optB88-vdW//rev-vdW-DF2 gives the reaction cyclo[CCHCHCHCHCH]* + O* → cyclo[CCCHCHCHCH]* + OH* on Rh(100) (remark: the same calculation in rev-vdW-DF2 missed its lab check) an activation energy relative to the separately adsorbed reactants of 0.93 eV.
r2SCAN+rVV10//rev-vdW-DF2 predicts that the reaction of Al(N(CH$_{3}$)$_{2}$)3* with ZrCl$_{4}$* to Al(N(CH$_{3}$)$_{2}$)3Cl* + ZrCl$_{3}$* on the Al-terminated (110) face of D023 ZrAl$_{3}$ (remark: the same calculation in rev-vdW-DF2 missed its lab check) has an activation energy relative to the separately adsorbed reactants of 1.54 eV.
RPBE//rev-vdW-DF2 gives SiH$_{4}$* + Cl* → SiH$_{3}$* + HCl* on Ir(111) (7.8 Cl/nm² precoverage) (1.03 nm² cell) (remark: a pose with a barely broken bond is lower; an adsorbed state may be short-lived; only a state on top of the layer, and a chemisorbed one may have been missed; it may split as it lands; the search may have missed a lower arrangement of the layer; only an estimate, as no saddle converged) an activation energy relative to the separately adsorbed reactants of 0.16 eV.
RPBE//rev-vdW-DF2 predicts that the conversion of surface-bound Al(CH$_{3}$)$_{3}$I and MoO$_{2}$I into surface-bound Al(CH$_{3}$)$_{2}$I and MoO$_{2}$(CH$_{3}$)I on Mo(111) (remark: a pose with a barely broken bond is lower; the path may rise further; only an estimate, as no saddle converged) has an activation energy relative to the separately adsorbed reactants of 1.22 eV.